Computed values

- CHC(CH)N* → CHCCH* + N* on Mo(111): optB88-vdW//rev-vdW-DF2 (remark: the same calculation in rev-vdW-DF2 missed its lab check) activation barrier relative to the adsorbed reactant 0.68 eV
- CH3C(CH2)CH3* → CH3C(CH2)CH2* + H* on Ru(0001): RPBE//rev-vdW-DF2 activation barrier relative to the adsorbed reactant 0.64 eV, transition-state energy relative to the gas-phase reactant 0.50 eV
- reaction Rh(acac)3* → Rh(CH3C(O)CHC(CH2)O)(acac)2* + H* on Rh(111) precovered with 3.8 CO per nm², 1.57 nm² cell, acac: acetylacetonate: RPBE//rev-vdW-DF2 (remark: the barrier may be too high, as the path starts above the reactants' lowest state; the reactant is unbound in this method, so this means little) activation barrier relative to the adsorbed reactant 0.15 eV
- bond scission in SiHF* yielding SiH* + F* on hexagonal MoSi2(10-11) terminated by Si atoms: r²SCAN+rVV10//rev-vdW-DF2 (remark: the same calculation in rev-vdW-DF2 missed its lab check) activation barrier relative to the adsorbed reactant 0.38 eV
- CHCHCCCHCHC* fragmentation step giving CCHCHC* + CHCHC* on an Ir(211) slab: RPBE//rev-vdW-DF2 activation barrier relative to the adsorbed reactant 1.40 eV